DFT results

| formula | system | theory | remark | result |
|---|---|---|---|---|
| amorphous InGaZnO4 with a low mass density of 5.24 g cm⁻³ | O atom (bonded to 1 In, 2 Ga and 1 Zn at 1.90 to 2.27 Å), no defects, quench #6 | DFT-r2SCAN | such values missed their lab check; a learned potential made the glass | ¹⁷O C_Q -3.32 MHz; quadrupolar asymmetry 0.36 |
| non-crystalline In–Ga–Zn oxide with [In]:[Ga]:[Zn] = 2:1:1 | O atom (bonded to 2 In and 2 Zn; 3.39 Å from the defect) at an O vacancy holding one H (charge -1; as H on metal; the missing O was bonded to 1 Ga and 2 Zn; nearest metals Zn at 1.6 Å, Ga at 1.6 Å, Zn at 2.2 Å, Zn at 2.6 Å and In at 3.3 Å) | LAK on r2SCAN geometries | such values missed their lab check; a learned potential made the glass; the structure isn't a minimum in HSE06; it may ionize in a larger cell; metals trap two of the electrons, and in HSE06 such forms are almost never as stable as charge +1 | ¹⁷O C_Q 2.04 MHz |
| amorphous In-Ga-O with In:Ga = 1:2 | O atom (bonded to 1 In and 2 Ga at 1.86 to 2.17 Å), no defects, quench #1 | HSE06 on r2SCAN geometries | such values missed their lab check; a learned potential made the glass | ¹⁷O C_Q -4.56 MHz |
| non-crystalline In–Ga–Zn oxide with [In]:[Ga]:[Zn] = 10:1:1 | O atom (bonded to 4 In; 3.25 Å from the defect) at interstitial H (charge -1; as a hydroxyl; nearest metals In at 2.6 Å, In at 2.6 Å, In at 2.8 Å, In at 2.9 Å and In at 3.0 Å) | LAK on r2SCAN geometries | such values missed their lab check; a learned potential made the glass; it may ionize in a larger cell; metals trap two of the electrons, and in HSE06 such forms are almost never as stable as charge +1; includes a lasting rearrangement of the glass | ¹⁷O C_Q -1.48 MHz |
| amorphous In-Ga-O with In:Ga = 1:5 | O atom (bonded to 2 In and 1 Ga; 3.04 Å from the defect) at interstitial H (charge -1; as H on metal; nearest metals Ga at 1.6 Å, Ga at 2.0 Å, Ga at 2.4 Å, In at 3.1 Å and Ga at 3.2 Å) | HSE06 on r2SCAN geometries | such values missed their lab check; a learned potential made the glass; usually not the lowest form at this charge | ¹⁷O C_Q 5.43 MHz |
| non-crystalline In–Ga–Zn oxide with [In]:[Ga]:[Zn] = 3:1:2 | O atom (bonded to 2 In and 2 Zn at 1.96 to 2.14 Å), no defects, quench #5 | HSE06 on r2SCAN geometries | such values missed their lab check; a learned potential made the glass | ¹⁷O C_Q -2.47 MHz |
| non-crystalline In–Ga–Zn oxide with [In]:[Ga]:[Zn] = 5:1:3 | O atom (bonded to 2 In and 2 Zn; 3.30 Å from the defect) at an O vacancy (charge +2; the missing O was bonded to 2 In and 1 Zn; nearest metals Zn at 2.2 Å, In at 2.3 Å, In at 2.7 Å, Zn at 3.2 Å and In at 3.3 Å) | DFT-r2SCAN | such values missed their lab check; a learned potential made the glass | ¹⁷O C_Q 5.32 MHz; quadrupolar asymmetry 0.06 |
| non-crystalline In–Ga–Zn oxide with [In]:[Ga]:[Zn] = 3:1:1 | O atom (bonded to 3 In at 2.04 to 2.16 Å), no defects, quench #3 | DFT-r2SCAN | such values missed their lab check; a learned potential made the glass | ¹⁷O C_Q 2.96 MHz; quadrupolar asymmetry 0.83 |
| non-crystalline In–Ga–Zn oxide with [In]:[Ga]:[Zn] = 5:1:6 | O atom (bonded to 1 In, 1 Ga and 2 Zn; 2.79 Å from the defect) at an O vacancy holding one H (charge -1; as H on metal; the missing O was bonded to 1 In and 3 Zn; nearest metals Zn at 1.6 Å, Zn at 1.8 Å, In at 2.0 Å, Zn at 2.2 Å and Zn at 3.1 Å) | LAK on r2SCAN geometries | such values missed their lab check; a learned potential made the glass; it may ionize in a larger cell; metals trap two of the electrons, and in HSE06 such forms are almost never as stable as charge +1 | ¹⁷O C_Q 2.15 MHz |
| non-crystalline In–Ga–Zn oxide with [In]:[Ga]:[Zn] = 1:3:2 | O atom (bonded to 2 Ga and 1 Zn at 1.87 to 2.01 Å), no defects, quench #2 | DFT-r2SCAN | such values missed their lab check; a learned potential made the glass | ¹⁷O C_Q 5.60 MHz; quadrupolar asymmetry 0.69 |
| amorphous In-Ga oxide (In:Ga = 1:1) | O atom (bonded to 1 In and 2 Ga; 3.00 Å from the defect) at an O vacancy holding one H (charge +1; as H on metal; the missing O was bonded to 1 In and 2 Ga; nearest metals Ga at 1.8 Å, Ga at 2.2 Å, In at 2.5 Å, Ga at 2.8 Å and In at 3.6 Å) | LAK on r2SCAN geometries | such values missed their lab check; a learned potential made the glass | ¹⁷O C_Q 4.87 MHz |
| amorphous In-Ga-O with In:Ga = 2:1 | O atom (bonded to 1 In and 2 Ga; 2.87 Å from the defect) at an O vacancy (charge 0; the missing O was bonded to 1 In and 2 Ga; nearest metals In at 1.7 Å, Ga at 1.8 Å, Ga at 2.5 Å, Ga at 3.3 Å and In at 3.4 Å) | HSE06 on r2SCAN geometries | such values missed their lab check; a learned potential made the glass; includes a lasting rearrangement of the glass | ¹⁷O C_Q 5.11 MHz |